r2SCAN+rVV10 with spin–orbit coupling run on substrate-free 1L-GaSe with one adsorbed H atom (remark: the same atoms are lower as another defect; such values missed their lab check) finished: transition level above valence band (+1/-1) = 1.54 eV, transition level below conduction band (+1/-1) = 1.03 eV, transition level relative to the vacuum level (+1/-1) = -4.52 eV
r2SCAN+rVV10 run on Si(111) whose top-layer Si atoms each carry one Br, etch step (*Si)3SiBr + Br(g) → (*Si)2SiBr2 + *Si• (Br• breaking the Si-Si back bond), 1.15 nm^2 surface supercell (remark: this method missed its lab check on barriers; a higher saddle may lie on the way; a lower path may exist; its electronic state is in doubt; semilocal DFT tends to lower or remove radicals' barriers; the saddle covers only part of the step) finished: activation barrier (from the adsorbed state) = 2.60 eV
transition-state theory on rev-vdW-DF2//r2SCAN+rVV10 run on a-Si3N4 surface bearing 4.3 NH2 groups and 4.3 NH groups per nm², reaction N-H* + Ru(EtCp)2 → N-Ru(EtCp)* + EtCpH (Ru(EtCp)2 = bis(ethylcyclopentadienyl)ruthenium) at a full inhibitor layer of 2,2,6,6-tetramethyl-3,5-heptanedione (enol) (bound by Hthd + NH2* → C11H19O2* + NH3; 1.7 per nm²), less one molecule per cell,, lateral cell area 1.16 nm², under 10 Pa of gas (remark: not checked against measurements; crowded by its periodic images; its edge-sharing tetrahedra may be unusually reactive; one patch of a glass that a learned potential made; the reference layer relaxed to a lower form; the slab has a lower form; with estimated vibrations) finished: Arrhenius activation energy of the reaction from the adsorbed state (250 °C) = 2.35 eV, log10 of the rate constant of the reaction from the adsorbed state in s⁻¹ (250 °C) = -9.7, log10 of the forward rate per site in s⁻¹, ignoring the reverse reaction (250 °C) = -16.1
HSE06 ΔSCF on r2SCAN geometries run on amorphous InGaZnO4, Ga atom (with a share of the trapped electrons; neighbours O at 1.86, 1.89 and 1.91 Å; nearest metal Ga at 2.53 Å; 1.38 Å from the defect) at an O vacancy (charge 0; the missing O was bonded to 2 Ga and 1 Zn; nearest metals Ga at 1.4 Å, Ga at 1.5 Å, Zn at 2.8 Å, In at 2.9 Å and In at 3.4 Å) (remark: not checked against measurements; a learned potential made the glass; includes a lasting rearrangement of the glass) finished: core-level Ga 2p binding-energy shift (relative to its element's mean in the defect-free film) = -0.60 eV
a collision-limit estimate on PBE0-D3(BJ) run on gas-phase reaction Fe(hfac)2 → Fe(hfac) + hfac, hfac: hexafluoroacetylacetonato (remark: not checked against measurements; a ground state's spin is unsure) finished: log10 of an upper bound on the high-pressure rate constant in s⁻¹ (200 °C) = -33.3, log10 of an upper bound on the high-pressure rate constant in s⁻¹ (300 °C) = -23.7, log10 of an upper bound on the high-pressure rate constant in s⁻¹ (400 °C) = -16.9
B2GP-PLYP-D3(BJ)//ωB97X-D3(BJ) run on gas-phase reaction e + MoH2F3 → MoHF3 + H⁺ + 2e (remark: not checked against measurements) finished: thermochemical threshold energy at 0 K = 15.24 eV
hybrid DFT (HSE06) run on bixbyite indium oxide, complex formed by a nitrogen atom occupying an oxygen lattice site and an aluminum atom occupying an indium lattice site, ground-state configuration in each charge state (remark: the supercell may bias an open shell's anisotropy; not checked against measurements) finished: change in formation energy at a hydrostatic volume change of -1.5% (charge 0) = -155 meV, change in formation energy at a hydrostatic volume change of +1.5% (charge 0) = 145 meV, change in formation energy at -2% biaxial strain in the (001) plane in the most favourable orientation (charge 0) = -277 meV, change in formation energy at +2% biaxial strain in the (001) plane in the most favourable orientation (charge 0) = 144 meV, change in formation energy at -1% strain under uniaxial stress along [110] in the most favourable orientation (charge 0) = -54 meV, change in formation energy at +1% strain under uniaxial stress along [110] in the most favourable orientation (charge 0) = 20 meV
PBEsol + non-self-consistent spin-orbit coupling on rescaled r2SCAN geometries run on RuAl [Pm-3m] (remark: not checked against measurements) finished: bulk ballistic conductance per area at 300 K (along [110]) = 1.34 ×10¹⁵ S/m²
DFT (r2SCAN) run on Σ5 (210)[001] symmetric tilt CSL boundary in L1₂ Al3Sc with Al substituted by Mg, on an Al site at a distance of 2.9 Å from the grain boundary plane, 1 solute atom per 1.12 nm² of boundary (remark: not checked against measurements) finished: segregation energy from a substitutional site in bulk Al3Sc (negative if bound) = -0.19 eV
ωB97M-V/C-PCM//B3LYP-D4 run on aqueous cleavage of the Ge-Ge bond of GeH2(GeH3)-GeH3 (a cluster model of germanium) by water (helped by ethylenediamine), 1 M etchant, +3 explicit H2O, direct reaction, no adduct formed (remark: this method missed its lab check; the change with temperature is unreliable; ωB97M-V's barriers for Ge and SiGe are far above those from measured etch rates) finished: log10 of the Eyring rate per bond in s⁻¹ (80 °C, 1 mol/L of etchant) = -8.1
PBE0-D3(BJ)/SMD//B3LYP-D4 with 12 explicit outer waters run on aqueous complexation reaction [Au(H2O)4]³⁺ + SO4²⁻ = [Au(SO4)(H2O)3]⁺ + H2O, ligand, in any protonation state: sulfate (remark: the same calculation in ωB97M-V/SMD missed its lab check; the method's mean absolute error on like measurements is 2.2 log units) finished: log10 of the binding constant at 25 °C = 10.0
transition-state theory on optB88-vdW//r2SCAN+rVV10 run on bare (001) face of TiSi2 in the C54 structure (Strukturbericht notation), HfCl4 adsorbed on a full inhibitor layer of aniline (bound by aniline → C6H6N* + H*; 4.5 per nm²), less one molecule per cell,, simulation cell cross-section 1.57 nm² (remark: not checked against measurements; the slab has a lower form; with estimated vibrations) finished: Arrhenius activation energy of molecular desorption (250 °C) = 0.71 eV, log10 of the rate constant of molecular desorption in s⁻¹ (150 °C) = 9.1, log10 of the rate constant of molecular desorption in s⁻¹ (250 °C) = 10.8, log10 of the rate constant of molecular desorption in s⁻¹ (350 °C) = 11.9
rev-vdW-DF2 run on bare (0001)-oriented α-Al2O3 substrate, ordered monolayer of the amine C12H27N (R-NH2 → RNH2*, R = dodecyl), 1-molecule cell, 5.11 molecules/nm² (remark: not checked against measurements) finished: reaction energy per molecule (from the uncoated surface and the gas, negative if favourable) = -2.33 eV, reaction energy per area (from the uncoated surface and the gas, negative if favourable) = -11.9 eV/nm²
DFT (r2SCAN) run on zinc telluride [F-43m, no. 216], slip by 1/2[1-10] on the (111) plane, shuffle set, 2% biaxial tensile strain in the slip plane (remark: not checked against measurements) finished: unstable stacking fault energy (also relaxed sideways) = 707 mJ/m², fraction of the slip at the energy's maximum (also relaxed sideways) = 0.5
r2SCAN+rVV10 run on perovskite SrTiO3 with 2 La for Sr and 1 Sr vacancy in 8 formula units, lowest arrangement found, stress-free, space group P-4m2, pseudocubic axes a ≤ b ≤ c (remark: not checked against measurements) finished: lattice constant a = 3.880 Å, lattice constant b = 3.880 Å, lattice constant c = 3.894 Å, volume per formula unit = 58.63 Å³, mean bond angle at the anions that join octahedra = 169.5 degrees
HISS run on near-interface V_O at the 4H-SiC(1-100)/SiO2 interface, 2.6 Å into the amorphous SiO2 from interface 2, at a site bonded to 2 Si, Fermi level at the VBM of 4H-SiC, against O2 molecules (remark: one site in one model; not checked against measurements) finished: formation energy (charge +2) = 4.80 eV, formation energy (charge +1) = 5.66 eV, formation energy (charge 0) = 5.77 eV